Simulation summary

Within r²SCAN+rVV10, the reaction O-H* + ZrCl4 → O-ZrCl3* + HCl at a full inhibitor layer of (dimethylamino)trimethylsilane (bound by SiMe3(NMe2) + H* → SiC3H9* + C2H7N; 2.5 per nm²), less one molecule per cell, on a-HfO2 slab with 6.7 surface OH per nm² (1.19 nm² cell) (remark: not checked against measurements; one patch of a glass that a learned potential made) is found to have an apparent barrier (transition state vs. separated reactants) of -1.36 eV, a transition-state energy relative to the adsorbed state of 0.88 eV, a change in transition-state energy due to the inhibitor (inhibited − uninhibited, most favorable site on each) of 0.31 eV, a reaction energy to the adsorbed products, relative to the separated reactants of -1.67 eV and an E(separated products) − E(separated reactants) of -1.36 eV.

Within r²SCAN+rVV10, bis(cyclopentadienyl)cobalt adsorbed on a full inhibitor layer of (dimethylamino)trimethylsilane (bound by SiMe3(NMe2) → SiC5H14N* + ½ H2; 1.9 per nm²) on bare Ru(0001) (1.57 nm² cell) (remark: not checked against measurements) is found to have an E_ads of the molecule (negative = bound) of -0.63 eV.

The reaction Si-H* + HfCp(NMe2)3 → Si-Hf(NMe2)3* + CpH (HfCp(NMe2)3 = (cyclopentadienyl)tris(dimethylamido)hafnium) on (110)-oriented silicon terminated with one hydrogen per topmost surface atom (1.25 nm² cell) was studied in rev-vdW-DF2//r²SCAN+rVV10 (remark: r2SCAN+rVV10 missed its lab check on barriers), where its transition-state energy relative to the adsorbed state equals 2.16 eV and its apparent barrier (transition state vs. separated reactants) equals 1.57 eV.

The reaction Si(OH)(OtBu)3 → C12H27O4Si* + H* (by O-H scission; Si(OH)(OtBu)3 = tris(tert-butoxy)(hydroxy)silane) at a full inhibitor layer of butanethiol (bound by BuSH → C4H9S* + ½ H2; 6.1 per nm²), less one molecule per cell, on bare Cu(111) (1.48 nm² cell, gas at 10 Pa) was studied in transition-state theory on optB88-vdW//r²SCAN+rVV10 (remark: not checked against measurements; a surface atom is drawn up, over an unknown barrier; from a constrained structure, not a true saddle; the final products' energy is unknown; the inhibitors move aside, over an unknown barrier; with estimated vibrations), where its log10 of the site-normalised net rate (s⁻¹) at 150 °C, parallel reactions not considered equals -23.8, its log10 of the site-normalised net rate (s⁻¹) at 250 °C, parallel reactions not considered equals -19.6 and its log10 of the site-normalised net rate (s⁻¹) at 350 °C, parallel reactions not considered equals -16.7.

Within r²SCAN+rVV10, the reaction O-H* + ZrCp(NMe2)3 → O-Zr(C5H5)(NMe2)2* + HNMe2 (ZrCp(NMe2)3 = (cyclopentadienyl)tris(dimethylamido)zirconium) at a full inhibitor layer of (dimethylamino)trimethylsilane (bound by SiMe3(NMe2) + H* → SiC3H9* + C2H7N; 2.8 per nm²), less one molecule per cell, on a-SiO2 slab with 4.1 surface OH per nm² (1.45 nm² cell) (remark: an unconfirmed saddle; one patch of a glass that a learned potential made; the slab has a lower form) is found to have a q_Bader of the reacting O atom at the transition state of -1.54 e, a q_Bader of the reacting H atom at the transition state of 0.57 e, a q_Bader of the reacting Zr atom at the transition state of 2.29 e and a q_Bader of the reacting N atom at the transition state of -1.23 e.

RuO4 adsorbed on bare CoSi2(111), ending in a Si-Co-Si trilayer (1.10 nm² cell) was studied in r²SCAN+rVV10, where its Δμ per cell on adsorption (positive for positive end outward) equals -0.02 e Å, its work function change ΔΦ on adsorption equals 0.01 eV, its shift in the adsorption energy due to zero-point vibrations equals 0.05 eV and its harmonic-limit adsorption entropy at 250 °C, 1 bar equals -186 J/(mol K).

Diethylzinc adsorbed on a full inhibitor layer of aniline (bound by aniline + OH* → C6H6N* + H2O; 4.5 per nm²) on a-Al2O3 slab with 7.2 surface OH per nm² (1.11 nm² cell) was studied in transition-state theory on r²SCAN+rVV10 (remark: not checked against measurements; one patch of a glass that a learned potential made; the slab has a lower form; with estimated vibrations), where its log10 of the rate coefficient for molecular desorption in s⁻¹ at 150 °C equals 12.4.

Within transition-state theory on optB88-vdW//r²SCAN+rVV10, dicarbonyl(cyclopentadienyl)(ethyl)ruthenium adsorbed on a full inhibitor layer of bis(dimethylamino)dimethylsilane (bound by SiMe2(NMe2)2 → SiC4H12N* + C2H6N*; 1.1 per nm²), less one molecule per cell, on clean TiN(100) surface (1.78 nm² cell) (remark: not checked against measurements; with estimated vibrations) is found to have an Arrhenius E_a for molecular desorption at 250 °C of 1.12 eV, a log10 of the rate coefficient for molecular desorption in s⁻¹ at 150 °C of 5.7, a log10 of the rate coefficient for molecular desorption in s⁻¹ at 250 °C of 8.3 and a log10 of the rate coefficient for molecular desorption in s⁻¹ at 350 °C of 10.0.

Within transition-state theory on optB88-vdW//r²SCAN+rVV10, the reaction N-H* + Ru(C6H6)(chd) → N-Ru(C6H6)(chd·H)* (Ru(C6H6)(chd) = (benzene)(1,3-cyclohexadiene)ruthenium) on β-Si3N4(0001) with 6.0 OH and 6.0 NH per nm² (1.50 nm² cell, gas at 10 Pa) (remark: r2SCAN+rVV10 missed its lab check on sticking probabilities; a higher saddle may lie on the way; a lower path may exist; a spin crossing wasn't calculated; other bonds change too; the saddle may be that of another motion; the slab has a lower form; with estimated vibrations) is found to have a log10 of the surface reaction rate constant relative to the adsorbed state, k in s⁻¹, T = 250 °C of -17.1.

Within optB88-vdW//r²SCAN+rVV10, tetrakis(dimethylamido)hafnium adsorbed on a full inhibitor layer of (dimethylamino)dimethyl(3,3,3-trifluoropropyl)silane (bound by SiMe2(C2H4CF3)(NMe2) → SiC6H13NF3* + CH3*; 1.3 per nm²), less one molecule per cell, on bare W(110) (1.48 nm² cell) (remark: not checked against measurements) is found to have an E_ads of the molecule (negative = bound) of -2.51 eV.

Within transition-state theory on r²SCAN+rVV10, MoCl5 adsorbed on a full inhibitor layer of aniline (bound by aniline → aniline*; 1.3 per nm²), less one molecule per cell, on bare Ir(111) (1.59 nm² cell, gas at 10 Pa) (remark: not checked against measurements; with estimated vibrations) is found to have a log10(equilibrium coverage) of the molecularly adsorbed species at 400 °C, as a fraction of sites and with reactions neglected of 0.0.

HfCl4 adsorbed on a full inhibitor layer of acetic acid (bound by AcOH → C2H3O2* + ½ H2; 5.2 per nm²) on distorted cubic TaN(100), bare (1.54 nm² cell, gas at 10 Pa) was studied in transition-state theory on r²SCAN+rVV10 (remark: not checked against measurements; its electronic state is in doubt; the ideal slab's distortion is peculiar to this cell; with estimated vibrations), where its log10(equilibrium coverage) of the molecularly adsorbed species at 250 °C, as a fraction of sites and with reactions neglected equals -10.0.

Mo(CO)6 adsorbed on a full inhibitor layer of diethyl sulfide (bound by Et2S → C2H5S* + C2H5*; 2.6 per nm²) on bare (110) face of molybdenum (1.54 nm² cell) was studied in r²SCAN+rVV10, where its shortest distance from the molecule's C to an inhibitor's H equals 2.74 Å, its precursor Mo height above the top non-hydrogen atom of the undisturbed layer equals 2.3 Å and its net Bader charge of the adsorbed molecule equals -0.12 e.

Within transition-state theory on rev-vdW-DF2//r²SCAN+rVV10, the reaction C6H6N* + H2 → aniline + H* at a full inhibitor layer of aniline (bound by aniline + OH* → C6H6N* + H2O; 2.7 per nm²) on amorphous MoO3 with 4.1 OH per nm² (a model of molybdenum's native oxide) (1.46 nm² cell, gas at 10 Pa) (remark: r2SCAN+rVV10 missed its lab check on layers' densities and losses; a lower path may exist; a structure isn't fully relaxed; one patch of a glass that a learned potential made) is found to have a log10 of the site-normalised net rate (s⁻¹) at 150 °C, parallel reactions not considered of -19.1, a log10 of the site-normalised net rate (s⁻¹) at 250 °C, parallel reactions not considered of -14.9, a log10 of the site-normalised net rate (s⁻¹) at 350 °C, parallel reactions not considered of -12.1 and a log10 of the site-normalised net rate (s⁻¹) at 450 °C, parallel reactions not considered of -10.1.

The reaction HfCp(OMe)3 → Hf(OMe)3* + C5H5* (HfCp(OMe)3 = (cyclopentadienyl)trimethoxohafnium) on non-crystalline RuO2 skin on Ru(0001) carrying 3.8 OH groups per nm² (native oxide of ruthenium, modelled) (1.57 nm² cell) was studied in r²SCAN+rVV10 (remark: this method missed its lab check on barriers; a lower path may exist; one patch of a glass that a learned potential made), where its apparent barrier (transition state vs. separated reactants) equals -1.03 eV.

Within transition-state theory on rev-vdW-DF2//r²SCAN+rVV10, the reaction Mo(NtBu)2(NMe2)* + H2 → MoH(NtBu)2* + HNMe2 on amorphous WO3 with 4.1 OH per nm² (a model of tungsten's native oxide), carrying the product of O-H* + Mo(NtBu)2(NMe2)2 → O-Mo(NtBu)2(NMe2)* + HNMe2 (1.46 nm² cell, gas at 10 Pa) (remark: not checked against measurements; one patch of a glass that a learned potential made; the precursor's own reaction is doubtful) is found to have a log10 of the site-normalised net rate (s⁻¹) at 150 °C, parallel reactions not considered of -13.0, a log10 of the site-normalised net rate (s⁻¹) at 250 °C, parallel reactions not considered of -10.0, a log10 of the site-normalised net rate (s⁻¹) at 350 °C, parallel reactions not considered of -7.9 and a log10 of the site-normalised net rate (s⁻¹) at 450 °C, parallel reactions not considered of -6.5.

Bis(ethylcyclopentadienyl)ruthenium adsorbed on a full inhibitor layer of 3-hexyne (bound by hexyne + H* → C6H11*; 2.8 per nm²), less one molecule per cell, on wurtzite-type CoO(0001) surface with a bridging OH coverage of 5.7 nm⁻² (model of the native oxide of Co) (1.40 nm² cell, gas at 10 Pa) was studied in transition-state theory on HSE06-D3(BJ)//r²SCAN+rVV10 (remark: not checked against measurements; with estimated vibrations), where its log10(equilibrium coverage) of the molecularly adsorbed species at 250 °C, as a fraction of sites and with reactions neglected equals -6.3.

Within rev-vdW-DF2//r²SCAN+rVV10, (cyclopentadienyl)tris(dimethylamido)hafnium adsorbed on clean TiC(100) surface (1.21 nm² cell) (remark: not checked against measurements) is found to have an E_ads of the molecule (negative = bound) of -1.36 eV.

Tetraisopropoxohafnium adsorbed on bare Co(0001) (1.47 nm² cell) was studied in transition-state theory on r²SCAN+rVV10, where its Arrhenius E_a for molecular desorption at 250 °C equals 2.59 eV, its log10 of the pre-exponential factor for molecular desorption in s⁻¹ at 250 °C equals 21.7, its log10 of the rate coefficient for molecular desorption in s⁻¹ at 150 °C equals -9.1, its log10 of the rate coefficient for molecular desorption in s⁻¹ at 250 °C equals -3.2, its log10 of the rate coefficient for molecular desorption in s⁻¹ at 350 °C equals 0.8 and its log10 of the rate coefficient for molecular desorption in s⁻¹ at 450 °C equals 3.6.

The reaction Co(CO)2(C5H4)* + H2 → Co(CO)(C5H4)(H2)* + CO (with the co-reactant's H-H bond parted) on Cu2O(100) with 5.6 bridging OH per nm² (a model of copper's native oxide), carrying the product of CoCp(CO)2 → C7H4CoO2* + H* (by C-H scission) (1.43 nm² cell) was studied in rev-vdW-DF2//r²SCAN+rVV10 (remark: not checked against measurements; a higher saddle may lie on the way; a spin crossing wasn't calculated; an approximate top, which may be no true saddle; its electronic state is in doubt; the precursor's own reaction is doubtful), where its transition-state energy relative to the adsorbed state equals 2.22 eV and its apparent barrier (transition state vs. separated reactants) equals 2.13 eV.

The reaction Ru(EtCp)2 → C14H17Ru* + H* (by C-H scission; Ru(EtCp)2 = bis(ethylcyclopentadienyl)ruthenium) at a full inhibitor layer of butanethiol (bound by BuSH → C4H9S* + ½ H2; 6.5 per nm²), less one molecule per cell, on clean NiAl(110) surface (0.92 nm² cell) was studied in optB88-vdW//r²SCAN+rVV10 (remark: not checked against measurements; the reference layer relaxed to a lower form), where its reaction energy to the adsorbed products, relative to the separated reactants equals 1.92 eV.

The reaction Mo(CO)2(NO)* + H2 → Mo(CO)(NO)(H2)* + CO (with further changes of bonds, with the co-reactant's H-H bond parted) on hydroxylated monoclinic ZrO2(-111), with 4.5 bridging OH per nm², carrying the product of O-H* + Mo(MeCp)(CO)2(NO) → O-Mo(CO)2(NO)* + MeCpH (1.33 nm² cell, gas at 10 Pa) was studied in transition-state theory on HSE06-D3(BJ)//r²SCAN+rVV10 (remark: not checked against measurements; other bonds change too; the reference surface relaxed to a lower form), where its log10 of the site-normalised net rate (s⁻¹) at 150 °C, parallel reactions not considered equals -7.1, its log10 of the site-normalised net rate (s⁻¹) at 250 °C, parallel reactions not considered equals -5.1, its log10 of the site-normalised net rate (s⁻¹) at 350 °C, parallel reactions not considered equals -3.8 and its log10 of the site-normalised net rate (s⁻¹) at 450 °C, parallel reactions not considered equals -2.9.